Relaxed structures from a DFT study of these cases:
- a Ge dangling bond (backed by three Ge) with N in place of the Ge near the interface of GeO2 on Ge(001)
- a Ge dangling bond (backed by three Ge) near the interface of GeO2 on Ge(001)

They can include metastable forms and reference structures, such as a clean host or a free molecule. Learned potentials proposed many of the starting structures, and made any amorphous part.

A periodic cell (Ge123H5NO63, charge -1, net moment 1 μB), relaxed in HSE06:
192
Lattice="11.3532 0 0 0 11.3532 0 0.4811 -0.3806 28.5721" pbc="T T T"
O 5.043 4.75 0.143
O 5.817 0.468 0.616
O 8.557 8.269 0.845
O 3.19 2.774 0.928
H 11.159 5.424 1.03
Ge 7.195 1.35 1.322
Ge 9.793 9.466 1.339
Ge 2.427 7.849 1.381
Ge 2.057 1.519 1.495
Ge 4.271 4.032 1.563
Ge 10.185 4.364 1.555
Ge 7.311 7.237 1.646
N 3.839 9.241 2.026
Ge 0.272 8.399 2.643
Ge 2.958 5.735 2.716
Ge 3.168 10.904 2.727
Ge 8.615 11.2 2.661
Ge 0.217 2.726 2.77
Ge 5.452 8.539 2.794
Ge 5.898 2.764 2.858
Ge 8.67 5.652 2.987
Ge 10.068 1.281 4.104
Ge 7.122 9.883 4.126
Ge 4.478 1.201 4.153
Ge 1.572 4.24 4.157
Ge 10.209 7.062 4.221
Ge 1.492 9.87 4.207
Ge 7.26 4.17 4.309
Ge 4.393 6.929 4.292
Ge 3.011 2.724 5.494
Ge 8.641 8.464 5.513
Ge 0.098 -0.071 5.61
Ge 8.707 2.705 5.607
Ge 2.938 8.412 5.605
Ge 0.183 5.591 5.656
Ge 5.828 5.562 5.699
Ge 5.862 11.271 5.683
Ge 1.565 1.357 6.967
Ge 4.386 4.109 7.035
Ge 10.103 4.151 7.027
Ge 7.276 7.038 7.003
Ge 4.393 9.824 7.015
Ge 10.031 9.85 7.02
Ge 7.285 1.329 7.072
Ge 1.578 7 7.079
Ge 2.97 -0.081 8.386
Ge 0.178 2.746 8.441
Ge 8.67 5.596 8.405
Ge 5.833 8.421 8.433
Ge 11.468 8.419 8.434
Ge 8.669 -0.094 8.494
Ge 5.833 2.733 8.456
Ge 2.994 5.559 8.469
Ge 4.38 1.31 9.839
Ge 7.254 4.192 9.829
Ge 1.572 9.845 9.813
Ge 10.12 1.328 9.876
Ge 1.57 4.149 9.897
Ge 4.436 6.99 9.865
Ge 10.063 6.99 9.864
Ge 7.226 9.835 9.89
Ge 8.693 2.8 11.232
Ge 3.003 8.444 11.24
Ge 5.761 -0.108 11.273
Ge 11.541 -0.12 11.266
Ge 3.005 2.724 11.303
Ge 5.835 5.558 11.285
Ge 11.484 5.577 11.28
Ge 8.649 8.402 11.298
Ge 7.192 1.403 12.557
Ge 1.579 7.02 12.631
Ge 1.611 1.26 12.713
Ge 4.412 4.161 12.73
Ge 10.09 4.167 12.735
Ge 7.22 6.975 12.718
Ge 10.12 9.819 12.675
Ge 4.364 9.84 12.755
Ge 8.617 -0.021 13.873
Ge 5.841 2.724 14.128
Ge 11.552 2.69 14.076
Ge 2.952 5.611 14.079
Ge 5.766 8.374 14.133
Ge 11.572 8.394 14.119
Ge 8.664 5.605 14.151
Ge 2.976 -0.114 14.263
Ge 7.305 9.868 15.288
Ge 10.044 1.258 15.371
Ge 1.611 4.122 15.483
Ge 10.167 6.968 15.55
Ge 4.509 1.268 15.632
Ge 7.248 4.162 15.554
Ge 4.262 7.03 15.61
Ge 1.54 9.783 15.718
Ge 9.159 8.956 16.55
Ge 10.877 10.778 16.722
Ge 8.923 2.88 16.796
Ge 6.016 -0.224 16.877
Ge 3.325 3.035 16.899
Ge 11.331 5.263 16.881
Ge 5.628 5.456 16.86
O 10.077 4.096 17.302
Ge 2.938 8.408 17.266
O 4.479 4.253 17.491
H 6.902 0.624 17.788
H 0.574 5.637 18.218
O 6.401 6.396 18.157
O 8.402 8.837 18.158
O 8.433 2.144 18.338
O 10.797 0.151 18.353
O 2.536 2.457 18.372
Ge 4.701 9.721 18.365
O 2.082 7.441 18.554
O 3.996 11.083 19.243
O 10.671 7.513 19.291
O 6.746 3.878 19.59
Ge 9.19 8.398 19.645
O 5.51 8.709 19.58
Ge 6.361 7.195 19.711
O 1.093 9.735 19.657
Ge 8.235 2.978 19.85
Ge 0.947 8.002 19.774
Ge 11.072 10.786 19.91
Ge 2.616 2.939 20.044
O 9.647 3.928 20.173
O 3.863 4.127 20.282
O 1.128 3.733 20.434
O 7.958 7.45 20.409
O 9.712 9.836 20.496
Ge 5.509 4.392 20.728
Ge 3.986 0.216 20.904
O 5.636 6.121 20.895
O 11.504 0.691 20.993
O 2.872 1.54 21.043
O 8.021 1.906 21.209
O 5.592 0.722 21.345
Ge 10.976 3.867 21.293
O 1.205 7.595 21.443
O 3.534 10.196 21.856
O 10.891 5.423 22.018
Ge 6.553 1.914 22.165
O 5.883 3.531 22.199
O 10.751 2.736 22.587
O 5.716 8.394 22.555
Ge 11.274 1.08 22.68
Ge 0.427 6.705 22.748
Ge 4.433 9.453 23.146
O 10.075 0.009 23.285
O 10.468 7.513 23.615
O 1.331 0.96 23.694
O 3.43 2.812 23.671
O 1.754 6.183 23.749
O 7.735 6.403 23.682
Ge 6.144 7.149 23.738
O 6.896 1.523 23.81
O 4.709 6.113 23.885
O 3.236 8.56 24.033
H 3.957 3.506 24.077
O 5.014 10.779 24.117
Ge 3.204 6.87 24.475
Ge 9.259 6.681 24.61
O 7.909 10.378 24.613
Ge 6.514 0.065 24.69
Ge 2.139 2.182 24.652
Ge 9.503 -0.271 24.919
O 1.008 3.461 24.959
O 10.076 5.207 25.079
O 6.05 8.201 25.142
O 10.413 9.781 25.601
H 9.471 0.987 25.762
O 2.882 1.428 26.041
Ge 11.257 4.293 26.014
O 8.713 7.576 26.023
O 3.09 6.613 26.178
O 6.327 0.527 26.357
O 1.645 10.233 26.436
Ge 7.059 7.919 26.52
O 10.369 3.003 26.812
O 0.508 7.721 26.78
Ge 11.522 9.411 26.869
Ge 2.667 0.086 27.124
O 0.854 5.13 27.207
O 6.372 6.471 27.179
Ge 1.796 6.652 27.416
O 6.809 9.29 27.57
O 4.145 10.612 27.591
Ge 5.881 10.786 27.638
O 8.156 4.37 27.716
Ge 9.366 3.213 28.243
Ge 6.929 5.395 28.444
O 10.855 9.856 28.425
O 1.818 0.636 28.539
O 8.575 1.66 28.535
